DFT results

With LDA+U, we obtain for perovskite TlMnF3 a mean electron mass of 0.45 electron masses. With r²SCAN, we obtain for CdZn7O8 [P3m1, trigonal] a mean electron mass of 0.17 electron masses. With GGA-PBEsol, we obtain for Sr4MgZnSb4 [Cm, monoclinic] (ε_biax = +0.75% in the (001) plane) a mean electron mass of 0.29 electron masses. With HSE, we obtain for Cd2MgSe2Te [P3m1, trigonal] a mean electron mass of 0.14 electron masses. With HSE, we obtain for MgPb3TeS2Se [P1, triclinic] (1.5 GPa) a mean electron mass of 0.26 electron masses. With GGA-PBEsol, we obtain for In3GaAl2P6 [C222, orthorhombic] a mean electron mass of 0.14 electron masses. With r2SCAN+D4, we obtain for BiInS3 [R3m, rhombohedral] a mean electron mass of 0.26 electron masses. With MS2, we obtain for KRuAlH6 [P312] a mean electron mass of 0.92 electron masses.